Compound; Symmetry; System; Functional; Result
K2CuCl3; Pnma; electrons; HSE06 with spin–orbit coupling; "peak τ-scaled power factor σS²/τ at 300 K 2.7 ×10¹⁰ W/(m K² s); peak τ-scaled power factor σS²/τ at 600 K 8.1 ×10¹⁰ W/(m K² s); peak τ-scaled power factor σS²/τ at 900 K 14 ×10¹⁰ W/(m K² s)"
BiAsSe3; P21/m; electrons; HSE06 with spin–orbit coupling; "peak τ-scaled power factor σS²/τ at 300 K 3.9 ×10¹⁰ W/(m K² s); peak τ-scaled power factor σS²/τ at 600 K 12 ×10¹⁰ W/(m K² s); peak τ-scaled power factor σS²/τ at 900 K 22 ×10¹⁰ W/(m K² s)"
MgPdTeO6; P-31c; electrons; r²SCAN with spin–orbit coupling; "peak τ-scaled power factor σS²/τ at 300 K 19 ×10¹⁰ W/(m K² s); peak τ-scaled power factor σS²/τ at 600 K 25 ×10¹⁰ W/(m K² s); peak τ-scaled power factor σS²/τ at 900 K 25 ×10¹⁰ W/(m K² s)"
MgAl2Te3Se; P1; n-type carriers; HSE06 with spin–orbit coupling; "maximum power factor per unit relaxation time (PF/τ) for Seebeck magnitudes ≥ 100 μV/K at 300 K 4.4 ×10¹⁰ W/(m K² s); maximum power factor per unit relaxation time (PF/τ) for Seebeck magnitudes ≥ 100 μV/K at 600 K 37 ×10¹⁰ W/(m K² s)"